First-principles data

Al₂ZnGeN₄ in Pmn2₁; HSE; computed least direct gap 4.44 eV; density 4.74 g/cm³; energy above competing phases -2 meV/atom